First-principles data

Formula; Space group; Case; Functional; Remark; Result
Si(100)(2×1) with 0.5 ML OH and 0.5 ML H paired on each dimer, with OH confined to one side of the row; -; F atom (bonded to 2 Si of the surface) of reacted NF3 (split into N (on Si) and 3 × F (on Si)), coverage 0.85 per nm²; r2SCAN on r2SCAN+rVV10 geometries; other products may be lower; "Bader effective charge of fluorine in the ground state -0.92 e; atoms-in-molecules (AIM) charge on F with the core vacancy present and its charge counted -0.15 e; number of electrons gained by the adsorbate on core-hole formation from Bader analysis, which overestimates the charge transfer 0.23"
alpha-quartz SiO2; P3221; F on O's site next to Hf on Si's site, charge -1, atom: F with 1 Hf at 1.97 Å and 1 O at 2.54 Å, part of the defect; r²SCAN; -; ground-state partial charge on fluorine from Bader analysis -0.77 e
clean a-Al2O3 slab; -; "F atom (bonded to Al of the surface; accepting an H bond from O) of reacted HF (split into F (on Al) and H (on O)), coverage 0.90 per nm²"; r2SCAN on r2SCAN+rVV10 geometries; "one small patch, and a learned potential made the glass; other products may be lower"; "Bader effective charge of fluorine in the ground state -0.85 e; atoms-in-molecules (AIM) charge on F with the core vacancy present and its charge counted 0.00 e; number of electrons gained by the adsorbate on core-hole formation from Bader analysis, which overestimates the charge transfer 0.15"
Mo(110) slab with a p(2×1) array of O adatoms in threefold-coordinated hollows (½ monolayer); -; "F atom (bonded to C; one of 3 alike) of intact adsorbed hexafluorobutadiene, coverage 0.89 per nm²"; r2SCAN on r2SCAN+rVV10 geometries; a bond of the surface opens; "Bader effective charge of fluorine in the ground state -0.66 e; atoms-in-molecules (AIM) charge on F with the core vacancy present and its charge counted 0.02 e; number of electrons gained by the adsorbate on core-hole formation from Bader analysis, which overestimates the charge transfer 0.52; range of initial-state F 1s core-level shifts among like atoms (max − min) 0.06 eV"
monoclinic HfO2; P21/c; F on O's site next to Sn on Hf's site, charge +1, on the O site with 3 Hf at 2.04 to 2.14 Å, atom: F with 2 Hf at 2.13 to 2.16 Å, 1 Sn at 2.35 Å and 4 O at 2.50 to 2.72 Å, part of the defect; r²SCAN; -; ground-state partial charge on fluorine from Bader analysis -0.79 e